DFT results

According to r²SCAN+rVV10//rev-vdW-DF2, CHCHCHC* dissociation into CHCHC* and CH* on Ru(0001) (remark: not checked against measurements) has an energy change of the surface reaction, each species adsorbed on its own of -0.10 eV.

At the rev-vdW-DF2//r²SCAN+rVV10 level, the reaction [C2H3O]* + Ru(EtCp)2 → EtCp* + [C2H3O]Ru(EtCp)* (Ru(EtCp)2 = bis(ethylcyclopentadienyl)ruthenium) at a full inhibitor layer of acetic acid (bound by AcOH → C2H3O* + O* + ½ H2; 3.9 per nm²) on clean Mo(110) (1.54 nm² of surface per supercell) (remark: not checked against measurements; a product has no bond to the surface, and might desorb) shows an energy change of reaction from isolated reactants to adsorbed products of 1.43 eV.